First-principles data

According to r2SCAN-D4//ωB97X-D3(BJ), the gas-phase ion-pair formation e⁻ + VOF → VF⁺ + O⁻ + e⁻ (remark: not checked against measurements) has a thermochemical threshold energy at 0 K of 12.57 eV.